Calculated properties

[GGA-PBEsol] MgLuCaLiS₄ (space group #10): B0 = 62 GPa
[r2SCAN+rVV10] SrB2O4 (space group Pbcn): B0 = 79 GPa
[r²SCAN] V₂InLi₃O₈ (space group #146): B0 = 58 GPa
[r²SCAN] HfAs₂O₇ (space group #205): B0 = 102 GPa
[r2SCAN+rVV10] Bi₁₁TlO₆F₂₄ (space group #1): B0 = 68 GPa
[r²SCAN] Sn₄Zr₃HfO₁₂ (space group #1): B0 = 61 GPa
[r2SCAN+U] pyrochlore Ti₂La₂O₇ (space group #227): B0 = 189 GPa
[r2SCAN+rVV10] As4S3 (space group P213): B0 = 11 GPa [experimental value: As4S3 (dimorphite, Pnma): bulk modulus 17 GPa (isothermal, static compression)]
[r²SCAN] Zr2Ag2Al (space group I4/mmm): B0 = 106 GPa
[GGA-PBEsol] LaB2C (space group R-3m): B0 = 148 GPa
[r²SCAN] AlNaS₂ (space group #166): B0 = 66 GPa
[r²SCAN] Sc₃C₂ (space group #12): B0 = 98 GPa
[r²SCAN] Cu₄BiNa₂O₈ (space group #14): B0 = 73 GPa
[r2SCAN+rVV10] AlSbO₄ (space group #18): B0 = 227 GPa
[r²SCAN] ZnIrMg (space group #74): B0 = 140 GPa
[r²SCAN] MoTa₆N₇ (space group #189): B0 = 329 GPa
[r2SCAN+rVV10] rock salt InN (space group #225): B0 = 191 GPa [experimental value: bulk modulus 170 GPa (rocksalt)]
[r²SCAN] InPd (space group #198): B0 = 124 GPa
[r²SCAN] InNi₂Sc₂ (space group #141): B0 = 100 GPa
[r²SCAN] Nb8Mo2Co2Pt3 (space group Pm): B0 = 222 GPa
[r2SCAN+rVV10] Nb₄Li₃O₁₂ (space group #1): B0 = 102 GPa
[r²SCAN] Mg3(AsO4)2 (space group P21/c): B0 = 72 GPa
[r²SCAN] ThZn₂Rb₂SeS₄ (space group #63): B0 = 28 GPa
[r²SCAN] In₂Zn₉MgTe₁₂ (space group #160): B0 = 45 GPa